Zn3Cd2S3Se2 [R3m, no. 160] was studied in DFT-PBEsol, where its calculated bandgap energy equals 0.8 eV.